Calculated properties

r²SCAN+rVV10 predicts that P42/nmc tetragonal ZrO$_{2}$ containing 6.25% gallium and 6.25% vanadium on the metal sites (fully relaxed Zr$_{28}$Ga$_{2}$V$_{2}$O$_{64}$ supercell, one special quasi-random structure) (remark: this method missed its lab check; the tetragonal cell is distorted, and is tetragonal only on average) has an orientationally averaged static dielectric constant, clamped cell of 33.0, a smallest eigenvalue of the static ε$_{r}$ tensor at zero strain change of 19.8, an ε$_{2}$^S (static, ε$_{1}$^S ≤ ε$_{2}$^S ≤ ε$_{3}$^S, principal values) of 36.8 and a largest principal static ε$_{r}$ at constant strain of 42.4.
DFT-LDA gives TiO$_{2}$ crystallized in the anatase phase (+1% biaxially strained (001) film, I41/amd structure, axes as in the parent anatase cell, a ≤ b, single-domain fixed-strain response at 0 K) (remark: the same calculation in r2SCAN+rVV10 missed its lab check) an orientationally averaged static dielectric constant of 53.7, a static out-of-plane permittivity of 27.1, a static relative permittivity along the a axis of 67.0, a b-axis static k value of 67.0 and a static permittivity ε$_{c}$ of 27.1.
GGA-PBEsol predicts that t-phase HfO$_{2}$ (P42/nmc) with 6.25% La (cation-site basis) and 1.56% compensating O vacancies (O-site basis) (fully relaxed Hf$_{30}$La$_{2}$O$_{63}$ supercell, one special quasi-random structure) (remark: the same calculation in r2SCAN+rVV10 missed its lab check; the tetragonal cell is distorted, and is tetragonal only on average) has an orientationally averaged static dielectric constant, clamped cell of 38.9, a smallest eigenvalue of the static ε$_{r}$ tensor at zero strain change of 26.1, an ε$_{2}$^S (static, ε$_{1}$^S ≤ ε$_{2}$^S ≤ ε$_{3}$^S, principal values) of 34.1 and a largest principal static ε$_{r}$ at constant strain of 56.5.
DFT-LDA predicts that Ba-substituted perovskite SrTiO$_{3}$ (1 Ba on Sr sites per 4 formula units) ((110) film at +2% biaxial strain, space group Pm, pseudocubic axes a ≤ b, single domain at 0 K and fixed strain) (remark: the same calculation in r2SCAN+rVV10 missed its lab check; a very soft mode makes the permittivity uncertain normal to the film; for one orientation of the dopants; the cell is polar, so this may be a frozen ferroelectric's response; omits the quantum motion that keeps real SrTiO3 non-polar) has an orientationally averaged static dielectric constant of 165, a static out-of-plane permittivity of 178, a static relative permittivity along the a axis of 213, a b-axis static k value of 213 and a static permittivity ε$_{c}$ of 68.9.
HSE06 hybrid DFT gives P21/c monoclinic HfO$_{2}$ with 6.25% Al and 3.12% Ce cation-site substitution and 1.56% compensating O-site vacancies (fully relaxed Hf$_{29}$Al$_{2}$CeO$_{63}$ supercell, one special quasi-random structure) an orientationally averaged static dielectric constant, clamped cell of 17.8, a smallest eigenvalue of the static ε$_{r}$ tensor at zero strain change of 15.5, an ε$_{2}$^S (static, ε$_{1}$^S ≤ ε$_{2}$^S ≤ ε$_{3}$^S, principal values) of 18.9 and a largest principal static ε$_{r}$ at constant strain of 19.2.
DFT-LDA predicts that perovskite SrTiO$_{3}$:La,Al (1 La_Sr + 1 Al_Ti per 4 f.u.) (lowest-energy configuration sampled, (001) thin film at -3% biaxial epitaxial strain, space group P2, a ≤ b in pseudocubic notation, monodomain at 0 K and constant strain) (remark: the same calculation in r2SCAN+rVV10 missed its lab check; for one orientation of the dopants; omits the quantum motion that keeps real SrTiO3 non-polar) has an orientationally averaged static dielectric constant of 61.7, a static out-of-plane permittivity of 88.8, a static relative permittivity along the a axis of 41.7, a b-axis static k value of 54.5 and a static permittivity ε$_{c}$ of 88.8.
DFT-LDA predicts that TiO$_{2}$ in the rutile structure with Bi on 1 of the Ti sites and H on 1 of the interstitial sites in 8 formula units (lowest-energy configuration found, relaxed to zero stress, space group P1, ideal rutile axes with a ≤ b, single domain at 0 K and constant strain) (remark: the same calculation in r2SCAN+rVV10 missed its lab check; the cell is polar, so this may be a frozen ferroelectric's response; undoped rutile TiO2 comes out much too soft) has an orientationally averaged static dielectric constant of 60.6, a static relative permittivity along the a axis of 50.1, a b-axis static k value of 57.0 and a static permittivity ε$_{c}$ of 74.7.
r²SCAN+rVV10 predicts that ZrO$_{2}$, tetragonal, S.G. P42/nmc, 6.25% of cation sites occupied by Si (film constrained in plane to the (001) net of the polar phase, biaxially strained by +2%, own lowest-energy orientation, alloy modeled by one Zr$_{30}$Si$_{2}$O$_{64}$ SQS) (remark: this method missed its lab check; the tetragonal cell is distorted, and is tetragonal only on average) has an orientationally averaged static dielectric constant, clamped cell of 26.4, a static permittivity normal to the film at fixed strain, with its fourfold axis in the film's plane of 30.5, a smallest eigenvalue of the static ε$_{r}$ tensor at zero strain change of 19.0, an ε$_{2}$^S (static, ε$_{1}$^S ≤ ε$_{2}$^S ≤ ε$_{3}$^S, principal values) of 27.5 and a largest principal static ε$_{r}$ at constant strain of 32.6.
DFT-LDA predicts that P21/c-phase Hf$_{0.5}$Zr$_{0.5}$O$_{2}$ with 6.25% of the cation sites taken by Gd and 3.12% of the anion sites taken by F (fully relaxed Hf$_{15}$Zr$_{15}$Gd$_{2}$O$_{62}$F$_{2}$ supercell, one special quasi-random structure) has an orientationally averaged static dielectric constant, clamped cell of 18.1, a smallest eigenvalue of the static ε$_{r}$ tensor at zero strain change of 15.1, an ε$_{2}$^S (static, ε$_{1}$^S ≤ ε$_{2}$^S ≤ ε$_{3}$^S, principal values) of 18.8 and a largest principal static ε$_{r}$ at constant strain of 20.5.
GGA-PBEsol gives P21/c ZrO$_{2}$ with 6.25% of the cations replaced by La, charge-balanced by O vacancies at 1.56% site concentration (film constrained in plane to the (111) net of the polar phase, biaxially strained by +3%, own lowest-energy orientation, alloy modeled by one Zr$_{30}$La$_{2}$O$_{63}$ SQS) (remark: not checked against measurements) an orientationally averaged static dielectric constant, clamped cell of 23.2, an out-of-plane static permittivity at fixed strain, long axis about 55° and twofold axis about 55° from the film normal, with the normal inside the obtuse monoclinic angle of 22.9, an average high-frequency dielectric constant ε$_{∞}$ of 5.40, a smallest eigenvalue of the static ε$_{r}$ tensor at zero strain change of 19.3, an ε$_{2}$^S (static, ε$_{1}$^S ≤ ε$_{2}$^S ≤ ε$_{3}$^S, principal values) of 23.9 and a largest principal static ε$_{r}$ at constant strain of 26.4.
DFT-LDA predicts that B/Ta co-substituted rutile TiO$_{2}$ (1 B and 1 Ta per 8 f.u., each replacing one Ti) (lowest-energy configuration found, relaxed to zero stress, space group P1, ideal rutile axes with a ≤ b, single domain at 0 K and constant strain) (remark: the same calculation in r2SCAN+rVV10 missed its lab check; the cell is polar, so this may be a frozen ferroelectric's response; undoped rutile TiO2 comes out much too soft) has an orientationally averaged static dielectric constant of 93.9, a static relative permittivity along the a axis of 97.4, a b-axis static k value of 118 and a static permittivity ε$_{c}$ of 66.5.
GGA-PBEsol gives P21/c HfO$_{2}$ with 12.5% of the cations replaced by Bi, charge-balanced by O vacancies at 3.12% site concentration (fully relaxed Hf$_{28}$Bi$_{4}$O$_{62}$ supercell, one special quasi-random structure) an orientationally averaged static dielectric constant, clamped cell of 20.4, a smallest eigenvalue of the static ε$_{r}$ tensor at zero strain change of 17.0, an ε$_{2}$^S (static, ε$_{1}$^S ≤ ε$_{2}$^S ≤ ε$_{3}$^S, principal values) of 20.5 and a largest principal static ε$_{r}$ at constant strain of 23.6.
r2SCAN meta-GGA predicts that HfO$_{2}$ (Pca2₁) doped with Ce at 6.25% of the cation sublattice ((111) thin film under -3% biaxial strain, one quasirandom Hf$_{30}$Ce$_{2}$O$_{64}$ supercell) (remark: not checked against measurements) has an orientationally averaged static dielectric constant, clamped cell of 21.8, a κ along the surface normal of the film (static, fixed strain) of 24.0, an average high-frequency dielectric constant ε$_{∞}$ of 4.87, an ε$_{aa}$(0) at fixed strain, a being the long axis of 19.0, a strain-clamped static dielectric constant ε$_{bb}$ of 23.0 and a κ along the polar axis c (static, fixed strain) of 23.4.
DFT-LDA gives tetragonal Hf$_{0.5}$Zr$_{0.5}$O$_{2}$ (P42/nmc) whose cation sites are 6.25% Al and 3.12% Si and whose O sites are 1.56% vacant for charge compensation (fully relaxed Zr$_{15}$Hf$_{14}$Al$_{2}$SiO$_{63}$ supercell, one special quasi-random structure) (remark: the same calculation in r2SCAN+rVV10 missed its lab check; the tetragonal cell is distorted, and is tetragonal only on average) an orientationally averaged static dielectric constant, clamped cell of 29.7, a smallest eigenvalue of the static ε$_{r}$ tensor at zero strain change of 19.5, an ε$_{2}$^S (static, ε$_{1}$^S ≤ ε$_{2}$^S ≤ ε$_{3}$^S, principal values) of 33.7 and a largest principal static ε$_{r}$ at constant strain of 35.9.
GGA-PBEsol gives ZrO$_{2}$ in the monoclinic P21/c structure, cation sublattice 12.5% occupied by Nb and 3.12% vacant to compensate the dopant charge (fully relaxed Zr$_{27}$Nb$_{4}$O$_{64}$ supercell, one special quasi-random structure) an orientationally averaged static dielectric constant, clamped cell of 21.8, a smallest eigenvalue of the static ε$_{r}$ tensor at zero strain change of 17.8, an ε$_{2}$^S (static, ε$_{1}$^S ≤ ε$_{2}$^S ≤ ε$_{3}$^S, principal values) of 22.8 and a largest principal static ε$_{r}$ at constant strain of 24.8.
r²SCAN+rVV10 with PBEsol's Born charges and ε∞ gives perovskite SrTiO3 with 2 Ga for Ti and 1 O vacancy in 8 formula units (lowest arrangement found, stress-free, space group Pmm2, pseudocubic axes a ≤ b ≤ c, single domain at 0 K and fixed strain) (remark: this method missed its lab check; a very soft mode makes the permittivity uncertain along one axis; functionals disagree over twofold along one direction; the cell is polar, so this may be a frozen ferroelectric's response; its symmetry isn't settled; omits the quantum motion that keeps real SrTiO3 non-polar) an orientationally averaged static dielectric constant of 273, a static relative permittivity along the a axis of 132, a lower bound on the static permittivity along b of 130 and a static permittivity ε$_{c}$ of 500.